Calculated properties

DFT-PBEsol run on Ga9ZnMg2 in P4/mmm, no. 123, substitutional tin impurity at the gallium site (site 3 of 4), on 1 of 18 sublattice sites finished: N(E) within ~0.4 eV of EF = 0.358 states/eV per atom
DFT-r2SCAN run on Al2Mn2LaC in P4/mmm, no. 123, neutral aluminum-on-manganese antisite defect, 24-atom supercell (remark: doubtful: the cell may not be fully relaxed) finished: N(E) within ~0.4 eV of EF = 0.487 states/eV per atom, spin polarization near EF = 11.76 %, total magnetic moment per cell = 13.81 μB, maximum local spin moment = 2.472 μB
DFT-PBEsol run on Ni2As in Fm-3m, no. 225, substitutional iron impurity at the nickel site, on 1 of 16 sublattice sites finished: N(E) within ~0.4 eV of EF = 0.769 states/eV per atom, maximum local spin moment = 1.013 μB
DFT-r2SCAN run on CoNi2InSb in P-6m2, neutral Sb vacancy, 30-atom cell (remark: doubtful: the cells may be in different spin or electronic states, so their differences needn't come from the stated change) finished: N(E) within ~0.4 eV of EF = 0.762 states/eV per atom